First-principles data

Calculations on Hf2MoAg [P4/mmm] with PET-MAD-S 1.6 (machine-learned potential) yield an enthalpy of formation of -0.13 eV atom⁻¹.